Computed values

Compound & System & Functional & Remark & H binding energy (positive if bound) relative to interstitial H 4.9 Å into GaN, Fermi level at the GaN VBM [eV] & Energy gained by moving H from an interstitial site 4.9 Å into GaN to the bound site, E$_{F}$ at the gap centre of GaN [eV] \\
\hline
Si on Ga's site with added H near the interface of Si3N4 on the polar faces of GaN & 5.9 Å from the Si$_{3}$N$_{4}$/Ga-face GaN(0001) interface (interface 1), on the GaN side & DFT-r2SCAN & one site in one model; the passivant doesn't stay bonded at the defect; not checked against measurements & -0.87 & -0.87 \\